crystal & symmetry & system & method & remark & result \\
\hline
monoclinic MgAg$_2$SrF$_6$ & P2$_1$/c, no. 14 & holes & HSE06 with spin–orbit coupling & The holes are so heavy that they may hop rather than move in bands, which the calculation assumes & highest power factor over relaxation time (300 K) 7.5 ×10¹⁰ W/(m K² s); highest power factor over relaxation time (600 K) 6.6 ×10¹⁰ W/(m K² s); highest power factor over relaxation time (900 K) 5.4 ×10¹⁰ W/(m K² s) \\
monoclinic Hg$_2$Ge$_2$AsP$_3$ & C2, no. 5 & holes & r2SCAN with spin–orbit coupling & The undoped crystal's own electrons and holes change the coefficient by 10 μV/K or more up to 10¹⁸ per cm³ at 300 K, up to 10¹⁹ at 600 K and up to 10¹⁹ at 900 K, and the second set's often at heavier doping and lower temperature too. Those values, of which some even have their sign reversed, hang on the gap, and on giving electrons and holes the same relaxation time. r2SCAN usually makes a gap too narrow. HSE06 gives these bands a gap of 0.49 eV & highest power factor over relaxation time (with a coefficient of at least 100 microvolt per K, 300 K) 5.5 ×10¹⁰ W/(m K² s); highest power factor over relaxation time (with a coefficient of at least 100 microvolt per K, 600 K) 28 ×10¹⁰ W/(m K² s) \\
BPS4 & I222 & electrons & HSE06 with spin–orbit coupling & - & highest power factor over relaxation time (300 K) 8.3 ×10¹⁰ W/(m K² s); highest power factor over relaxation time (600 K) 20 ×10¹⁰ W/(m K² s); highest power factor over relaxation time (900 K) 34 ×10¹⁰ W/(m K² s) \\
orthorhombic CuBiLa$_2$S$_5$ & Pnma, no. 62 & n-type conduction & r2SCAN with spin–orbit coupling & The undoped crystal's own electrons and holes change the coefficient by 10 μV/K or more up to 10¹⁸ per cm³ at 900 K, and the second set's often at heavier doping and lower temperature too. Those values hang on the gap, and on giving electrons and holes the same relaxation time. r2SCAN usually makes a gap too narrow. HSE06 gives these bands a gap of 1.56 eV & highest power factor over relaxation time (300 K) 6.7 ×10¹⁰ W/(m K² s); highest power factor over relaxation time (600 K) 13 ×10¹⁰ W/(m K² s); highest power factor over relaxation time (900 K) 18 ×10¹⁰ W/(m K² s) \\
orthorhombic Nb$_2$CaO$_6$ & Pbam, no. 55 & n-type conduction & HSE06 with spin–orbit coupling & - & highest power factor over relaxation time (300 K) 5.3 ×10¹⁰ W/(m K² s); highest power factor over relaxation time (600 K) 14 ×10¹⁰ W/(m K² s); highest power factor over relaxation time (900 K) 23 ×10¹⁰ W/(m K² s) \\
Ag2BeSiS4 & I-4 & holes & r2SCAN with spin–orbit coupling & - & highest power factor over relaxation time (300 K) 25 ×10¹⁰ W/(m K² s); highest power factor over relaxation time (600 K) 47 ×10¹⁰ W/(m K² s); highest power factor over relaxation time (900 K) 54 ×10¹⁰ W/(m K² s) \\
Sr3ZnSb2O9 & P-3m1 & electrons & HSE06 with spin–orbit coupling & - & highest power factor over relaxation time (300 K) 2.1 ×10¹⁰ W/(m K² s); highest power factor over relaxation time (600 K) 5.7 ×10¹⁰ W/(m K² s); highest power factor over relaxation time (900 K) 10 ×10¹⁰ W/(m K² s) \\
cubic Al$_3$InAs$_4$ & P$\bar{4}$3m, no. 215 & n-type conduction & HSE06 with spin–orbit coupling & - & highest power factor over relaxation time (with a coefficient of at least 100 microvolt per K, 300 K) 9.8 ×10¹⁰ W/(m K² s); highest power factor over relaxation time (with a coefficient of at least 100 microvolt per K, 600 K) 37 ×10¹⁰ W/(m K² s) \\